{"compound": "Ru2Al3", "space_group": "I4/mmm", "method": "r2SCAN meta-GGA", "electrical resistivity at 300 K [μΩ·cm]": 8}
{"compound": "Cu2GaAlTe4", "space_group": "I-4", "method": "WC", "hole effective mass (harmonic mean over directions) [m_0]": 0.195}
{"compound": "WHfNbO6", "space_group": "P1", "method": "DFT (PBEsol)", "remark": "without LO-TO splitting", "highest-frequency Γ mode without LO–TO splitting [cm-1]": 913}
{"compound": "Cd3Mg3S2Se4", "space_group": "P-3m1", "method": "HSE06 hybrid DFT", "calculated minimum vertical band gap [eV]": 1.765, "hole effective mass (harmonic mean over directions) [m_0]": 0.535}
{"compound": "ZnCdHg3STe4", "space_group": "Cm", "method": "r²SCAN+D3(BJ)-ATM", "enthalpy of mixing ΔH_mix from the Cm end members Cd2Hg3STe4 and Zn2Hg3STe4 [meV per atom]": 2.586}
{"compound": "TaHfWMo", "space_group": "F-43m", "method": "PET-OMAD-S (machine-learned potential)", "ΔH_f [eV/atom]": 0.0}
{"compound": "BaSrLa2Pt8", "space_group": "Immm", "system": "on the lattice of BaSrLa2Au8", "method": "DFT (PBEsol)", "remark": "without LO-TO splitting", "highest-frequency Γ mode without LO–TO splitting [cm-1]": 129}
{"compound": "Na3SeO4H", "space_group": "P-43m", "method": "r²SCAN+D4", "CBM effective mass [m_0]": 0.96}
{"compound": "CsRbLa2O4", "space_group": "P-6m2", "method": "DFT (PBEsol)", "lowest ω_opt(Γ) (< 0 if imaginary) [cm-1]": 34.78, "average ε_∞": 4.047, "Tr(κ_L)/3 at 300 K [W/m-K]": 4.152, "κ_L (⊥ c, 300 K) [W/m-K]": 5.085, "c-axis component of the lattice thermal conductivity tensor at 300 K [W/m-K]": 2.285, "isotropic average of the lattice thermal conductivity tensor at 300 K in the absence of isotopic disorder [W/m-K]": 4.163}
{"compound": "NaLi2VO4", "space_group": "I-42m", "method": "MS2", "ΔH_f [eV/atom]": -2.4}
{"compound": "GaVO4", "space_group": "I-4", "system": "at 4 GPa", "method": "HSE06 hybrid DFT", "calculated band-gap energy [eV]": 5.0}
{"compound": "Mg2Pd2Al", "space_group": "Immm", "system": "+1.5% uniaxial strain along [001]", "method": "AM05", "DOS within ~0.2 eV of E_F [states/eV per atom]": 0.384}
{"compound": "In2Al4N3As3", "space_group": "P3m1", "system": "on the lattice of Ga2Al4N3As3", "method": "DFT-LDA", "calculated band-gap energy [eV]": 0.0}
{"compound": "Ti3V2WRh3Ga3", "space_group": "Imm2", "method": "PBEsol+DMFT", "largest persistent d-electron local moment in the paramagnet [μ_B]": 2.688, "largest instantaneous d-shell moment m_inst [μ_B]": 3.016}
{"compound": "Ca2SrWO6", "space_group": "C2/m", "method": "r2SCAN meta-GGA", "ΔH_f [eV/atom]": -3.0}
{"compound": "Cs2ZnGeCl6", "space_group": "Fm-3m", "method": "DFT-LDA", "CBM effective mass [m_0]": 0.29}
{"compound": "CuCd2InSe4", "space_group": "Cm", "method": "BEEF-vdW", "ΔH_f [eV/atom]": -0.5}
{"compound": "LaInO3", "space_group": "P63/mmc", "system": "-3% uniaxial strain along [11-20], other dimensions held", "method": "vdW-DF3-opt1", "elastic strain energy [meV per atom]": 9.814, "axial stress under uniaxial loading (tensile positive) [GPa]": -6.614}
{"compound": "Sr2AuN", "space_group": "R3m", "method": "mTASK", "remark": "doubtful", "hole effective mass (harmonic mean over directions) [m_0]": 3.373}
{"compound": "TiTaMo2O6", "space_group": "R3", "system": "on the lattice of TiVMo2O6", "method": "r2SCAN meta-GGA", "DOS within ~0.2 eV of E_F [states/eV per atom]": 0.686}
{"compound": "AlB3SbAs3", "space_group": "Pm", "method": "HSE06 hybrid DFT", "ΔH_f [eV/atom]": 0.0}
{"compound": "TaMo5", "space_group": "Cmmm", "system": "at 10 GPa", "method": "HSEsol", "cell volume per atom [Å3/atom]": 15}
{"compound": "Ag2B2Te3Se", "space_group": "C2", "method": "PET-OMat-S (machine-learned potential)", "cell volume per atom [Å3/atom]": 23}
{"compound": "InPbS3", "space_group": "P-31m", "method": "r²SCAN+rVV10", "ΔH_f [eV/atom]": -0.5}